Computed values

DFT (PBEsol) gives tetragonal BaSrZr2O6 (P4/mmm, #123) a volume per atom of 14 Å³ per atom.